First-principles data

Task: estimate the r²SCAN result for monoclinic Sc3PO2 in C2/c.
Answer: ⟨dNN⟩ (O site, 6-fold coordination) 2.350 Å

Q: What does r²SCAN give for monoclinic Sn2GeO3 in C2/c?
A: The ⟨dNN⟩ (O site, 6-fold coordination) is 2.418 Å.